When gaseous Co(iPr-amd) (name: (N,N'-diisopropylacetamidinato)cobalt) is calculated with G0W0@ωB97X-D3(BJ)//ωB97X-D3(BJ) (remark: not checked against measurements), the binding energy of occupied level 31, counted from the highest, with levels of like energy grouped is 23.0 eV, the binding energy of occupied level 32, counted from the highest, with levels of like energy grouped is 23.1 eV, the binding energy of occupied level 33, counted from the highest, with levels of like energy grouped is 24.6 eV, the binding energy of occupied level 34, counted from the highest, with levels of like energy grouped is 26.3 eV, the binding energy of occupied level 35, counted from the highest, with levels of like energy grouped is 26.3 eV and the binding energy of occupied level 36, counted from the highest, with levels of like energy grouped is 28.3 eV.

When the aqueous cleavage of the Si-N bond of SiCl(OH)2-NHSiH3 (a cluster model of nitride with leftover Cl) by HF2⁻ with NH4⁺ (associative reaction path, 1 M etchant as a preformed complex, 3 added explicit waters) is calculated with ωB97M-V/SMD//B3LYP-D4 (remark: this method missed its lab check; the change with temperature is unreliable; ωB97M-V's Si-N barriers are far below those from measured etch rates), the effective activation Gibbs energy at 80 °C (maximum rise above the lowest preceding minimum, reactants included) is 49.7 kJ mol⁻¹ and the decadic logarithm of the Eyring–Polanyi rate per bond in s⁻¹ at 80 °C with the pre-formed etchant complex at 1 mol dm⁻³ is 5.5.

When a C atom (in C5HF6O2; bonded to H and 2 C) of reacted hexafluoroacetylacetone (enol) (split into C5HF6O2 (on Hf) and H (on O)) on (-111) face of monoclinic-phase HfO2 hydroxylated to 2.3 terminal and 2.3 bridging OH nm⁻² with 2.3 coadsorbed H2O nm⁻² (adsorption density 0.76 nm⁻²) is calculated with r²SCAN+rVV10 (remark: other products may be lower), the interatomic distance between bonded C and H atoms is 1.08 Å, the shortest C–C bond is 1.39 Å, the largest bond length d(C–C) is 1.41 Å and the perpendicular height above the outermost heavy atom of the adsorbate-free substrate is 2.3 Å.

We ran RPBE on r²SCAN geometries on La on W's site in amorphous W36Si14N50 (mean over sites) (remark: not checked against measurements; a learned potential made the glass; only 1 site gave a value; sites were chosen for an easy hop of the host's atom) and found that its dopant–vacancy pair binding energy, adjacent W vacancy, positive if attractive is 1.27 eV and its migration barrier into a neighboring W vacancy is 0.74 eV.

We ran r²SCAN on r²SCAN+rVV10 geometries on one triplet O2 molecule in borosilicate glass with an atomic ratio B:Si = 4:15 (modeled as Si30B8O72) (at one cell's bottleneck, in a ring of 7 Si, 3 B and 10 O atoms, centred 2.49 Å from the nearest atom of the undisturbed glass, closest contact O to O 2.65 Å) (remark: not checked against measurements; the glass is a bond-switching model; the search can miss sites where the gas takes an electron or reacts) and found that its Ea for permeation (highest transition state on the easiest route through the glass vs. the free gas) is 0.34 eV and its overall diffusion barrier along the optimal minimum-energy path (MEP) through the glass, referenced to the lowest-energy site is 0.45 eV.

We ran rev-vdW-DF2 with spin-orbit coupling on a bilayer of H-MoSeTe (Se-Mo-Te from the bottom) on H-MoSeTe (Te-Mo-Se from the bottom) in AbA BcB stacking (stacking notation starts at the bottom, capitals mark anions) (remark: not checked against measurements) and found that its calculated band-gap energy is 0.6 eV.

When an argon interstitial defect in ordered In0.5Al0.5P (space group P-4m2, tetragonal) is calculated with r²SCAN with HSE06 band edges (remark: the carriers may be the host's own; a lower state may be missing; such peaks were too low in GaN), the peak photon energy emitted if electron capture by the +2 charge state is radiative is 0.81 eV.

We ran CCSD(T)//ωB97X-D3(BJ) on the metathesis reaction WH3Br2 + AlH3 → WH4Br + AlH2Br in the gas phase (remark: not checked against measurements; strong spin-orbit coupling is left out) and found that its enthalpy change from reactants to products at 298 K is 0.7 kJ mol⁻¹.